First-principles data

amorphous Ga-Zn-O with Ga:Zn = 1:2, Ga atom (neighbours O at 1.85, 1.86 and 1.93 Å; H at 1.57 Å; nearest metal Zn at 3.02 Å; 1.57 Å from the defect) at an O vacancy holding two H (charge 0; as two H on metals; the missing O was bonded to 1 Ga and 3 Zn; nearest metals Ga at 1.7 Å, Zn at 2.2 Å, Zn at 2.4 Å, Zn at 2.5 Å and Zn at 3.3 Å) | LAK on r2SCAN geometries (remark: such values missed their lab check; a learned potential made the glass; includes a lasting rearrangement of the glass) | quadrupole interaction constant C_Q of the ⁷¹Ga nucleus: 19.7 MHz | asymmetry η_Q of the quadrupole coupling tensor: 0.83
wurtzite BeO in P63mc, Na migration by the interstitial mechanism, path: the lowest for long-range travel within one plane, charge +1 | GGA-PBEsol (remark: not checked against measurements) | lowest principal value of the migration dipole tensor, P_saddle − ⟨P_ground⟩ with the ground state averaged over its orientations (positive when it dilates the lattice): -3.3 eV | intermediate principal value of the saddle-point elastic dipole tensor relative to the orientation-averaged ground state (positive = expansive): -3.3 eV | largest eigenvalue of ΔP_ij = P_ij(saddle) − ⟨P_ij(ground state)⟩ averaged over orientations (positive for lattice expansion): 7.3 eV
atomic N coadsorbed with 6.0 preadsorbed Cl atoms per nm² on Rh(111), surface cell area 1.01 nm² | rev-vdW-DF2 | shortest N–Rh bond length between adsorbate and surface: 1.86 Å
amorphous oxide with a metal composition of In:Ga:Zn = 1:1:2, O atom (bonded to 1 In, 1 Ga and 2 Zn at 1.84 to 2.33 Å), pristine structure from quench run 8 | r2SCAN with semicore states (remark: such values missed their lab check; a learned potential made the glass; the sign means little, as η is near 1) | nuclear quadrupole coupling constant C_Q of ¹⁷O: -3.34 MHz
a shorted capacitor of polar (Pca21) ZrO2 (111) between Ru(0001) electrodes, 6 cation planes thick, hcp Ru strained to fit the film, abrupt single-domain model, polarization counted from cubic fluorite, with 1 O removed for each outermost cation at its top interface, at the bottom electrode | TASK on r2SCAN+rVV10 geometries (remark: the same calculation in r2SCAN+rVV10 missed its lab check; includes any change in the interface's bonding) | ΔΦ_B for electrons (P away from electrode − P toward electrode): -0.31 eV
Co(CO)4* ⟶ Co(CO)3* + CO* on Co/Si-terminated CoSi(100) with a prior CO areal density of 3.4 per nm², surface cell area 1.17 nm² | harmonic transition-state theory on optB88-vdW//rev-vdW-DF2 (remark: the same calculation in rev-vdW-DF2 missed its lab check on clean surfaces' barriers; it may split as it lands; only an estimate, as no saddle converged; may be too fast, as any rise to the separated fragments isn't counted) | log₁₀ of the forward rate constant k_f (s⁻¹) at 200 °C: 13.0 | log₁₀ of the forward rate constant k_f (s⁻¹) at 300 °C: 13.1 | log₁₀ of the forward rate constant k_f (s⁻¹) at 400 °C: 13.1
HfSiO4 in I41/amd, Mn on Hf's site, charge 0, spin 3/2, about C2v symmetry, nucleus: O with 1 Si at 1.64 Å, 1 Mn at 1.91 Å and 1 Hf at 2.19 Å, 1.91 Å from the atom with the most spin, mean of 2 alike | DD-PBE0 on HSE06 geometries | isotropic ¹⁷O hyperfine constant A_iso: 2.47 MHz | A_dip(¹⁷O) (A∥ = A_iso + 2A_dip): 6.02 MHz | e²qQ/h for ¹⁷O: 5.85 MHz | Voronoi atomic spin population ρ: -0.079 electrons
bare GaN(10-10), band of the Hf-Cl stretch of Cl bonded to Hf (one mode per cell) at the reacting site after the step HfCl4 → HfCl3* + Cl*, cell area 1.0 nm² | GGA-PBEsol (remark: the product may have lower forms) | bond length averaged over the stretching bonds: 2.300 Å